First-principles data

Q: What does ωB97M-V//r2SCAN+rVV10 give for SiMe2Cl2 adsorbed on bare anatase TiO2(101) (coverage 0.86 per nm², intact) (remark: not checked against measurements; at best metastable, as a reacted form is lower in r2SCAN+rVV10)?
A: The E_slab+ads − E_slab − E_ads,free is -0.90 eV.

Task: estimate the rev-vdW-DF2//r2SCAN+rVV10 result for Cr(CO)6 adsorbed on bare Ge(100), with buckled dimers (p(2×2)) (coverage 0.78 per nm², intact) (remark: the same calculation in r2SCAN+rVV10 missed its lab check).
Answer: E_slab+ads − E_slab − E_ads,free -0.38 eV

Q: What does r2SCAN+rVV10 give for NbCl5 adsorbed on α-quartz SiO2(0001) with 9.7 geminal silanols per nm² (coverage 0.70 per nm², intact) (remark: this method missed its lab check)?
A: The E_slab+ads − E_slab − E_ads,free is -0.95 eV.

Task: estimate the RPBE-D3//r2SCAN+rVV10 result for hexafluorobutadiene adsorbed on Si(110), with one H on each top Si atom (coverage 0.80 per nm², intact) (remark: not checked against measurements).
Answer: E_slab+ads − E_slab − E_ads,free -0.23 eV

Task: estimate the optB88-vdW//rev-vdW-DF2 result for TiBr4 adsorbed on the Ti-precovered Si-terminated C54-TiSi2(111) surface (17.6 Ti/nm²) (1.36 nm² cell) (remark: the same calculation in rev-vdW-DF2 missed its lab check on clean surfaces; the program warned about an electronic state; it may split as it lands).
Answer: chemisorption or physisorption energy (negative if bound) -6.00 eV

Q: What does RPBE-D3//r2SCAN+rVV10 give for Si(OEt)4 adsorbed on hydroxylated α-Al2O3(0001), with 15.3 bridging OH per nm² (coverage 0.73 per nm², intact) (remark: not checked against measurements)?
A: The E_slab+ads − E_slab − E_ads,free is -1.15 eV.

Q: What does rev-vdW-DF2//r2SCAN+rVV10 give for Si2H6 on unpassivated amorphous InGaZnO4 (coverage 0.86 per nm², intact) (remark: not checked against measurements; one small patch, and a learned potential made the glass; at best metastable, as a reacted form is lower in r2SCAN+rVV10)?
A: The E_slab+ads − E_slab − E_ads,free is -0.76 eV.

Task: estimate the RPA@PBEsol//r2SCAN+rVV10 result for pyridine adsorbed on bare monoclinic ZrO2(-111) (coverage 0.75 per nm², intact) (remark: not checked against measurements).
Answer: E_slab+ads − E_slab − E_ads,free -1.31 eV

Task: estimate the r2SCAN+rVV10 result for AlMe3 adsorbed on bare Ru(10-10) (coverage 1.09 per nm², intact) (remark: this method missed its lab check; partly dissociated, with a bond stretched by over 18%; counts from the monomer, though the vapour can be largely dimers; at best metastable, as a reacted form is lower in r2SCAN+rVV10).
Answer: E_slab+ads − E_slab − E_ads,free -2.96 eV

Task: estimate the RPBE//rev-vdW-DF2 result for PF3 adsorbed on Si-terminated MnP-type RhSi(011) (axes b < a < c) (remark: the same calculation in rev-vdW-DF2 missed its lab check).
Answer: chemisorption or physisorption energy (negative if bound) -0.59 eV and ΔEf (vs. HF(g), PH3(g), H2(g)) -1.60 eV

Task: estimate the r2SCAN+rVV10 result for NH3 adsorption on fluorinated bixbyite In2O3(111), F coverage 10.1 nm⁻² (coverage 0.56 per nm², intact) (remark: not checked against measurements; one of several forms of this termination; a bond of the surface opens).
Answer: E_slab+ads − E_slab − E_ads,free -1.79 eV

Q: What does optB88-vdW//rev-vdW-DF2 give for Al(CH3CH(CH2)CH3)2(EtCp) adsorbed on Al/Ni-terminated NiAl(110) (remark: the same calculation in rev-vdW-DF2 missed its lab check; some starts fell apart, so it may be short-lived)?
A: The chemisorption or physisorption energy (negative if bound) is -1.40 eV and the formation energy relative to Al(s), CH4(g) and H2(g) is 10.42 eV.

Task: estimate the vdW-DF2 result for Ta(NMe2)5 adsorbed on Mo(110), with half a layer of O in threefold hollows (2×1) (coverage 0.89 per nm², intact) (remark: not checked against measurements; at best metastable, as a reacted form is lower in r2SCAN+rVV10).
Answer: E_slab+ads − E_slab − E_ads,free -1.06 eV

Task: estimate the rev-vdW-DF2 result for CH3CH(CH3)OH on N/Ti-terminated TiN(100) (remark: this method missed its lab check).
Answer: chemisorption or physisorption energy (negative if bound) -0.82 eV and ΔEf (vs. CH4(g), H2O(g), H2(g)) 1.31 eV

Q: What does RPA@PBEsol//r2SCAN+rVV10 give for HCl adsorbed on diamond(111), with one H on each top C atom (coverage 1.14 per nm², intact) (remark: not checked against measurements)?
A: The E_slab+ads − E_slab − E_ads,free is -0.07 eV.

Q: What does rev-vdW-DF2 give for SiF3CH3 bound to the silicon-terminated (10-11) face of hexagonal-phase MoSi2 (remark: this method missed its lab check)?
A: The chemisorption or physisorption energy (negative if bound) is -0.31 eV and the formation energy relative to CH4(g), SiH4(g), HF(g) and H2(g) is -4.18 eV.